First-principles data

amorphous gallium zinc oxide with an atomic Ga:Zn ratio of 1:2, Ga atom (neighbours O at 1.82, 1.88 and 1.89 Å; H at 1.57 Å; nearest metal Zn at 3.15 Å; 1.57 Å from the defect) at interstitial H (charge -1; as H on metal; nearest metals Ga at 1.6 Å, Zn at 2.9 Å, Zn at 3.1 Å, Ga at 3.2 Å and Zn at 3.4 Å) by LAK ΔSCF on r²SCAN geometries (remark: not checked against measurements; a learned potential made the glass; usually not the lowest form at this charge; without the cell's charged background, about 0.2 eV higher per unit of positive charge) -> gallium 2p core-level binding energy minus its mean value in the film without defects -0.51 eV
amorphous indium gallium oxide with an atomic In:Ga ratio of 1:2, Ga atom (with a share of the trapped electrons; neighbours O at 1.87, 1.99 and 2.07 Å; nearest metal In at 2.62 Å; 1.78 Å from the defect) at an O vacancy holding one H (charge -1; as H on metal; the missing O was bonded to 2 In and 1 Ga; nearest metals In at 1.6 Å, Ga at 1.8 Å, In at 2.5 Å, Ga at 3.1 Å and Ga at 3.3 Å) by HSE06 ΔSCF on r²SCAN geometries (remark: not checked against measurements; a learned potential made the glass; metals trap two of the electrons, and in HSE06 such forms are almost never as stable as charge +1; without the cell's charged background, about 0.2 eV higher per unit of positive charge) -> gallium 2p core-level binding energy minus its mean value in the film without defects -0.34 eV